Computed values

* amorphous SiO2 with 4.1 OH per nm², reaction O-[C5H13O2Si]* + Hf(MeCp)2Me(OMe) → O-Hf(MeCp)2(OMe)* + [C5H13O2Si]Me (Hf(MeCp)2Me(OMe) = methoxo(methyl)bis(methylcyclopentadienyl)hafnium) at a full inhibitor layer of trimethoxy(propyl)silane (bound by Si(nPr)(OMe)3 + H* → SiC5H13O2* + CH4O; 2.8 per nm²), less one molecule per cell,, 1.45 nm² cell: rev-vdW-DF2//r2SCAN+rVV10 (remark: not checked against measurements; a spectator ligand has slipped on or left its metal; an unconfirmed saddle; one patch of a glass that a learned potential made; the slab has a lower form) apparent activation energy relative to the separated reactants 1.69 eV, barrier height measured from the adsorbed state 2.46 eV